DFT results

With SevenNet-0 (machine-learned potential), we obtain for NaO2Cl (Cmcm, #63) (remark: doubtful: it relaxed to a cell whose proportions differ from the given one's by over 8%) a formation enthalpy of -0.66 eV/atom. In the lab, NaO2Cl (C2/c) shows a formation enthalpy of -307 kJ/mol (298.15 K). With PET-OMAD-S+D3(BJ) (machine-learned potential), we obtain for P2S7 (P-1, #2) a formation enthalpy of -0.26 eV/atom. Calculations on SrMoNO2 (P4/mmm) with optB88-vdW (remark: doubtful: it includes the strain energy of another functional's geometry) yield a formation enthalpy of -2.31 eV/atom. Calculations on In5BAlP7 (R3m, #160) with GGA-PBEsol yield a formation enthalpy of -0.09 eV/atom. Calculations on PbMnC2O6 (R-3m, #166) with HSE (remark: doubtful: it includes the strain energy of another functional's geometry) yield a formation enthalpy of -1.55 eV/atom. Calculations on CoNi2Sb8 (P-1) with SevenNet-0 (machine-learned potential) yield a formation enthalpy of -0.15 eV/atom. Calculations on Ru3NiAl6 (Amm2, #38) with PET-OMat-S (machine-learned potential) yield a formation enthalpy of -0.64 eV/atom. Calculations on Na2CdSiS4 (I-42m, #121) with GGA-PBEsol yield a formation enthalpy of -0.88 eV/atom.